With r2SCAN meta-GGA, we obtain for La$_{3}$Zn$_{8}$ (Immm) a resistivity times mean free path along worst axis of 25.6 ×10⁻¹⁶ Ω m² and a spin polarisation of current of 2 %. Calculations on NbMoS$_{3}$ (P2$_{1}$/m) with r2SCAN meta-GGA yield a nearest neighbours (Mo–S) of 2.33 Å and a nearest neighbours (Nb–S) of 2.43 Å. Calculations on Tl2CuGeCl5 (Cmc21) with r2SCAN+rVV10 yield a volume of 26 Å³/atom. Calculations on Li$_{2}$Ba$_{3}$Cd$_{2}$As$_{4}$ (P-3m1) with r2SCAN+rVV10 yield a formation energy of -1.0 eV/atom.